Substitutional H on the P site (HP) in tetragonal ordered In₀.₅Al₀.₅P (#115) (under the most favourable growth conditions for the dopant, Δμ_H = -0.71 eV and Δμ_P = -0.76 eV relative to the elemental phases) was studied in r2SCAN with HSE06 band edges (remark: not checked against measurements), where its E_form at the VBM (q = +2) equals 1.46 eV, its E_form at the VBM (q = +1) equals 2.29 eV, its E_form at the VBM (q = 0) equals 2.93 eV, its E_form at the VBM (q = -1) equals 4.62 eV, its E_form at the VBM (q = -2) equals 6.66 eV and its formation energy ΔE_f with the Fermi level at the center of the bandgap equals 2.93 eV. Within r2SCAN+rVV10 with HSE06 band edges, substitutional Ru on the Zn site (RuZn) in tetragonal ordered Mg₀.₅Zn₀.₅Se (#115) (ordered phase of the alloy, optimal growth conditions for incorporation, chemical potentials of 0 eV (Ru) and -0.83 eV (Zn) relative to their elemental references) (remark: not checked against measurements) is found to have an E_form at the VBM (q = +2) of 0.85 eV, an E_form at the VBM (q = +1) of 1.44 eV, an E_form at the VBM (q = 0) of 2.54 eV, an E_form at the VBM (q = -1) of 4.84 eV and a formation energy ΔE_f with the Fermi level at the center of the bandgap of 2.54 eV. Substitutional B on the Se site (BSe) in triclinic ordered GeSe₀.₂₅S₀.₇₅ (#2) (ordered phase of the alloy, optimal growth conditions for incorporation, chemical potentials of -0.38 eV (B) and -0.48 eV (Se) relative to their elemental references) was studied in r2SCAN+rVV10 with HSE06 band edges (remark: not checked against measurements), where its E_form at the VBM (q = -3) equals 5.72 eV.